{"formula": "(100)-oriented Si0.5Ge0.5 (2×1 surface reconstruction, termination of 1 Cl/dimer atom)", "case": "recoil ejection of SiCl from the surface, kick along the outward normal to the group SiCl as a whole, which has 1 Si-Si and 2 Si-Ge bonds to the surface and whose Si lies 2.05 Å below the highest atom, 1.22 nm² cell at 0 K, one trajectory after a recoil of 7.958 eV", "xc": "r2SCAN molecular dynamics", "local moment μ(SiCl) (within atomic spheres, t = 12.23 fs) [μ_B]": 0.00, "local moment μ(SiCl) (within atomic spheres, t = 23.89 fs) [μ_B]": 0.00, "local moment μ(SiCl) (within atomic spheres, t = 37.22 fs) [μ_B]": 0.22, "local moment μ(SiCl) (within atomic spheres, t = 57.04 fs) [μ_B]": 0.11, "local moment μ(SiCl) (within atomic spheres, t = 74.9 fs) [μ_B]": 0.09, "local moment μ(SiCl) (within atomic spheres, t = 99.19 fs) [μ_B]": 0.12}
{"formula": "Si(111), with one Cl on each top Si atom", "case": "recoil ejection of SiCl from the surface, kick 25° from the outward normal at a random open azimuth to the group SiCl as a whole, which has 3 Si-Si bonds to the surface and whose Si lies 2.06 Å below the highest atom, 1.15 nm² cell at 0 K, one trajectory after a recoil of 9.819 eV", "xc": "r2SCAN molecular dynamics", "local moment μ(SiCl) (within atomic spheres, t = 11.27 fs) [μ_B]": 0.00, "local moment μ(SiCl) (within atomic spheres, t = 21.69 fs) [μ_B]": 0.00, "local moment μ(SiCl) (within atomic spheres, t = 37.35 fs) [μ_B]": 0.00, "local moment μ(SiCl) (within atomic spheres, t = 54.16 fs) [μ_B]": 0.00, "local moment μ(SiCl) (within atomic spheres, t = 71.31 fs) [μ_B]": 0.00, "local moment μ(SiCl) (within atomic spheres, t = 92.53 fs) [μ_B]": 0.00}